Ag2 Br8 Ge3 (C2/m, monoclinic) was studied in r2SCAN with spin–orbit coupling, where its valence spin splitting equals 0.00 meV, its valence spin splitting coefficient α equals 0.00 eV Å, its conduction spin splitting equals 0.00 meV and its conduction spin splitting coefficient α equals 0.00 eV Å. Within r2SCAN with spin–orbit coupling, BiMoO4Cl (C2/m) is found to have a valence spin splitting of 0.00 meV, a valence spin splitting coefficient α of 0.00 eV Å, a conduction spin splitting of 0.00 meV and a conduction spin splitting coefficient α of 0.00 eV Å. Fr2 Li2 P2 S6 (C2/m, monoclinic) was studied in r2SCAN with spin–orbit coupling, where its valence spin splitting equals 0.00 meV, its valence spin splitting coefficient α equals 0.00 eV Å, its conduction spin splitting equals 0.00 meV and its conduction spin splitting coefficient α equals 0.00 eV Å. Rb3 Sb1 Se3 (P2₁3, cubic) was studied in r2SCAN with spin–orbit coupling, where its valence spin splitting equals 19 meV, its valence spin splitting coefficient α equals 0.23 eV Å, its conduction spin splitting equals 10 meV and its conduction spin splitting coefficient α equals 0.13 eV Å.